Calculated properties

BEEF-vdW on rev-vdW-DF2 geometries run on bare Ru(0001), ordered monolayer of the alcohol C8H18O (R-OH → RO* + ½ H2, R = octyl) (remark: this kind of calculation missed its lab check) finished: coverage Γ of lowest E per molecule (tested at 3.97, 4.54 and 5.29) = 3.97 molecules/nm²
rev-vdW-DF2 run on bare wurtzite ZnO(10-10), ordered monolayer of the thiol C18H38S (R-SH → RS* + H*, R = octadecyl, H* on a surface anion) (remark: this kind of calculation missed its lab check) finished: coverage Γ of lowest E per molecule (tested at 2.98, 3.98 and 4.47) = 2.98 molecules/nm²
rev-vdW-DF2 run on clean TiO₂ anatase (101), ordered monolayer of the thiol C11H22S (R-SH → RS* + H*, R = undec-10-enyl, H* on a surface anion) (remark: this kind of calculation missed its lab check; at one density or more, protons moved, so the layer isn't quite the equation's product) finished: coverage Γ of lowest E per molecule (tested at 2.58, 3.45 and 5.17) = 2.58 molecules/nm²
BEEF-vdW on rev-vdW-DF2 geometries run on (111) face of bare copper, ordered monolayer of the carboxylic acid C5H10O2 (R-COOH → RCOO* + ½ H2, R = butyl) (remark: this kind of calculation missed its lab check) finished: coverage Γ of lowest E per molecule (tested at 3.64, 4.55 and 5.21) = 4.55 molecules/nm²
rev-vdW-DF2 run on pristine (0001) face of the α polymorph of Al₂O₃, ordered monolayer of the phosphonic acid C12H27O3P (R-PO(OH)2 → RPO3H* + H*, R = dodecyl, H* on a surface anion) (remark: this kind of calculation missed its lab check; at one density or more, protons moved, so the layer isn't quite the equation's product; at one density or more, includes a rearrangement of the surface) finished: coverage Γ of lowest E per molecule (tested at 2.56, 3.41 and 5.11) = 2.56 molecules/nm²
BEEF-vdW on rev-vdW-DF2 geometries run on hydroxylated α-quartz SiO₂(0001) (9.7 geminal silanols/nm²), ordered monolayer of the aminosilane C16H37NSi (O-H* + R-SiMe2(NMe2) → O-SiMe2R* + HNMe2, R = dodecyl) (remark: this kind of calculation missed its lab check) finished: coverage Γ of lowest E per molecule (tested at 1.95, 2.44 and 3.25) = 1.95 molecules/nm²
rev-vdW-DF2 run on clean (001) surface of monoclinic HfO₂, ordered monolayer of the thiol C6H6S (R-SH → RS* + H*, R = phenyl, H* on a surface anion) (remark: this kind of calculation missed its lab check; at one density or more, includes a rearrangement of the surface) finished: surface density that minimises the energy per molecule, of the two values 2.53 and 3.79 = 2.53 molecules/nm²
optB88-vdW on rev-vdW-DF2 geometries run on (111) face of bare rhodium, ordered monolayer of the thiol C4H10S (R-SH → RS* + ½ H2, R = butyl) (remark: this kind of calculation missed its lab check) finished: coverage Γ of lowest E per molecule (tested at 4.02, 4.6 and 5.36) = 4.02 molecules/nm²
optB88-vdW on rev-vdW-DF2 geometries run on (110) face of bare tungsten, ordered monolayer of the phosphonic acid C4H11O3P (R-PO(OH)2 → RPO3* + H2, R = butyl) (remark: this kind of calculation missed its lab check) finished: coverage Γ of lowest E per molecule (tested at 3.54, 4.04 and 4.72) = 4.72 molecules/nm²
r²SCAN+rVV10 on rev-vdW-DF2 geometries run on pristine TiN(100), ordered monolayer of the amine C6H7N (R-NH2 → RNH2*, R = phenyl) (remark: this kind of calculation missed its lab check) finished: coverage Γ of lowest E per molecule (tested at 3.2, 3.74 and 4.48) = 3.20 molecules/nm²
rev-vdW-DF2 run on clean (001) surface of monoclinic WO₃, ordered monolayer of the sulfonic acid C6H6O3S (R-SO3H → RSO3* + H*, R = phenyl, H* on a surface anion) (remark: this kind of calculation missed its lab check; at one density or more, protons moved, so the layer isn't quite the equation's product) finished: surface density that minimises the energy per molecule, of the two values 1.84 and 3.69 = 3.69 molecules/nm²
rev-vdW-DF2 run on pristine Cu₂O(111), ordered monolayer of the sulfonic acid C12H26O3S (R-SO3H → RSO3* + H*, R = dodecyl, H* on a surface anion) (remark: this kind of calculation missed its lab check; a non-stoichiometric surface may be more stable; at one density or more, not every molecule is bonded to the surface; at one density or more, protons moved, so the layer isn't quite the equation's product; at one density or more, includes a rearrangement of the surface) finished: surface density that minimises the energy per molecule, of the two values 3.23 and 4.84 = 3.23 molecules/nm²
BEEF-vdW on rev-vdW-DF2 geometries run on bare monoclinic ZrO2(-111), ordered monolayer of the phosphonic acid C4H11O3P (R-PO(OH)2 → RPO3H* + H*, R = butyl, H* on a surface anion) (remark: this kind of calculation missed its lab check; at one density or more, a proton has passed between the heads, so the equation gives their average form; at one density or more, protons moved, so the layer isn't quite the equation's product) finished: surface density that minimises the energy per molecule, of the two values 2.25 and 4.51 = 2.25 molecules/nm²
r²SCAN+rVV10 on rev-vdW-DF2 geometries run on (110) face of bare molybdenum, ordered monolayer of the carboxylic acid C13H26O2 (R-COOH → RCOO* + ½ H2, R = dodecyl) (remark: this kind of calculation missed its lab check; at one density or more, a carboxylate has bent over, and binds through its carbon too) finished: coverage Γ of lowest E per molecule (tested at 3.58, 4.09 and 4.77) = 3.58 molecules/nm²
rev-vdW-DF2 run on (0001) face of bare cobalt, ordered monolayer of the carboxylic acid C9H18O2 (R-COOH → RCOO* + ½ H2, R = octyl) (remark: this kind of calculation missed its lab check) finished: coverage Γ of lowest E per molecule (tested at 3.81, 4.76 and 5.44) = 4.76 molecules/nm²
rev-vdW-DF2 run on bare GaN(10-10), ordered monolayer of the thiol C8H18S (R-SH → RS* + H*, R = octyl, H* on a surface anion) (remark: this kind of calculation missed its lab check) finished: coverage Γ of lowest E per molecule (tested at 2.43, 3.04 and 4.06) = 3.04 molecules/nm²
r²SCAN+rVV10 on rev-vdW-DF2 geometries run on pristine AlN(101̄0), ordered monolayer of the thiol C18H38S (R-SH → RS* + H*, R = octadecyl, H* on a surface anion) (remark: this kind of calculation missed its lab check) finished: coverage Γ of lowest E per molecule (tested at 2.59, 3.24 and 4.32) = 2.59 molecules/nm²